First-principles data

| Compound | Space group | Functional | Largest persistent d-electron local moment in the paramagnet [μB] | Largest equal-time local magnetic moment of any d shell [μB] | Quasiparticle mass enhancement |
|---|---|---|---|---|---|
| MnP-type NiSi | - | PBEsol+DMFT | 0.027 | 0.972 | 1.107 |
| Ge2 Ni1 | Fm3̄m | PBEsol+DMFT | 0.034 | 0.985 | 1.103 |